Simulation summary

Q: What does r²SCAN give for the (11-21) surface of BaPdBi (space group P-6m2)?
A: The work function is 3.29 eV.

Task: estimate the r2SCAN+rVV10 result for Mn<sub>2</sub>FeSn<sub>3</sub> (space group Cmmm).
Answer: volume 19.0 Å³ per atom